First-principles data

The (110) surface of NiB in I41/amd (5.2 Å film) was studied in HSEsol (remark: doubtful: it includes the strain energy of another functional's geometry), where its surface energy per unit area equals 2.1 J/m2.